DFT results

crystal, theory, r(Zr···O) of the scissile bond in the transition structure [Å], "magnitude of the imaginary vibrational wavenumber at the saddle point, slab kept rigid [1/cm]", "q_ads(TS), net Bader charge [e]", ΔZPE‡ (forward) [eV]
reaction Zr(CH3O)(MeCp)* → Zr(MeCp)* + CH3O* on Al-terminated D023-ZrAl3(110), rev-vdW-DF2, 3.01, 161, -0.23, -0.03